Crystal	System	Theory	Remark	Entropy of sublimation at 298 K and 1 bar [J/(mol K)]
solid Cr(C10H12O2)(CO)3 (C10H12O2 has SMILES CC1(c2ccccc2)OCCO1)	molecular solid, P-1, 2 f.u. per primitive cell	rev-vdW-DF2	this method missed its lab check on differences between like compounds; probably too high, as the crystal has no thermal expansion or disorder	233
solid Cr(C10H14O)(CO)3 (C10H14O has SMILES CCOCCc1ccccc1)	molecular crystal, space group P21/c, 4 formula units per primitive cell	rev-vdW-DF2	this method missed its lab check on differences between like compounds; probably too high, as the crystal has no thermal expansion or disorder	232
solid Hf(C6H10NO)2(NEt2)2 (C6H10NO has SMILES CN=C(C)C=C(C)[O-])	molecular crystal, space group C2/c, Z = 2 in the primitive cell, hypothetical structure based on the Zr analogue	rev-vdW-DF2	this method missed its lab check on differences between like compounds; probably too high, as the crystal has no thermal expansion or disorder	259
solid C2H9B3Cl2N4 (SMILES CN(C)B1NB(Cl)NB(Cl)N1)	molecular solid, P-1, 4 f.u. per primitive cell	rev-vdW-DF2	this method missed its lab check on differences between like compounds; probably too high, as the crystal has no thermal expansion or disorder; a very soft mode may overstate the entropy and pressure	204